Computed values

a 3-atom Sn cluster on α-cristobalite SiO2(101) with 2.4 OSiMe3 and 2.4 OH per nm², lowest form found, unreacted with the surface | rev-vdW-DF2 (remark: the same calculation in r2SCAN+rVV10 missed its lab check; an atom lies within the surface; may include a change of the surface itself; includes the cost of raising sunken adatoms to the surface) | binding energy per atom against isolated adatoms (positive if bound): 1.41 eV | energy to detach one atom as an isolated adatom: 2.32 eV
3-atom Mo cluster on the bare, p(2×2)-reconstructed Si(100) surface with buckled dimers, lowest total energy among the structures sampled, no cluster-surface reaction | rev-vdW-DF2 (remark: the same calculation in r2SCAN+rVV10 missed its lab check; may include a change of the surface itself; an atom lies within the surface; the intact adatom is only metastable; rests on an intact structure that is metastable against reacting with the surface) | binding energy per atom against isolated adatoms (positive if bound): 0.34 eV | energy to detach one atom as an isolated adatom: 0.77 eV